## bare (110) face of tungsten, inhibitor layer of methoxytrimethylsilane (bound by SiMe3(OMe) → SiC4H11O* + ½ H2), 1.48 nm² surface unit cell
r2SCAN+rVV10 results
remark: this method missed its lab check on layers' densities and losses
reaction energy per molecule for raising the grafting density from 0 to 0.7 nm⁻²: -1.34 eV
reaction energy per molecule for raising the grafting density from 0.7 to 1.3 nm⁻²: -1.18 eV